Simulation summary

[r2SCAN+rVV10] NH3 on the α-cristobalite SiO2(101) facet with 4.9 Si–H bonds per nm², molecularly adsorbed at 0.61 per nm²: shortest adsorbate-surface N(ads)···Si(surf) contact (non-bonded) = 3.17 Å, largest Δr(N–H) upon adsorption = 0.001 Å